{"formula": "reaction Ni(iPr-dad)2(g) + 6 Al(CH3)2Cl(g) → NiAl3(s) + 3 Al(CH3)Cl2(g) + 6 CH3CCH(g) + 3/2 C2H2(g) + 4 HCN(g) + 14 H2(g)", "case": "iPr-dad: 1,4-diisopropyl-1,4-diazabutadiene", "xc": "optB88-vdW//rev-vdW-DF2", "remark": "this method missed its lab check, putting depositions too far uphill", "reaction energy (electronic) [eV]": 25.60, "Gibbs free energy change at 200 °C for gaseous reactants and products each at 1 bar [eV]": 8.36, "Gibbs free energy change at 300 °C for gaseous reactants and products each at 1 bar [eV]": 5.48, "Gibbs free energy change at 400 °C for gaseous reactants and products each at 1 bar [eV]": 2.57}
{"formula": "reaction 1/2 [RhCl3]2(g) + 3/2 HCOOH(g) → Rh(s) + 3/2 CO2(g) + 3 HCl(g)", "xc": "optB88-vdW//rev-vdW-DF2", "remark": "this method missed its lab check, putting depositions too far uphill", "reaction energy (electronic) [eV]": -1.55, "Gibbs free energy change at 200 °C for gaseous reactants and products each at 1 bar [eV]": -3.23, "Gibbs free energy change at 300 °C for gaseous reactants and products each at 1 bar [eV]": -3.52, "Gibbs free energy change at 400 °C for gaseous reactants and products each at 1 bar [eV]": -3.81}